Crystal	Case	Theory	Remark	O K-edge absorption onset at a cross section of 0.25 Mb [eV]	Center of mass of the O K-edge XAS spectrum between 528 and 548 eV [eV]	O K-edge XANES peak energy (peak 1 of 3) [eV]	Absorption peak position E_peak at the O K edge (peak 2 of 3) [eV]	Energy of the 3rd of 3 absorption maxima at the oxygen K edge [eV]
amorphous InGaZnO4 (cooled at 270 K/ps)	O atom (neighbours Zn at 1.89 Å (which has 4 O), Zn at 2.00 Å (4 O), Zn at 2.02 Å (4 O), In at 2.23 Å (6 O)), defect-free, quenched sample 1, 1 eV broadening, energy scale calibrated to ZnO's measured peak	LAK with a full core hole on r2SCAN geometries	such values missed their lab check; a learned potential made the glass	532.03	538.36	534.3	537.3	546.2